DFT results

| Formula | Space group | Functional | Remark | Result |
|---|---|---|---|---|
| Mg2Hg3Zn2Te7 | R3m | WC | doubtful: it includes the strain energy of another functional's geometry | ΔH_f -0.37 eV per atom |
| RuBi6O12 | R-3 | DFT (r2SCAN) | - | net magnetic moment μ 0.11 Bohr magnetons per atom |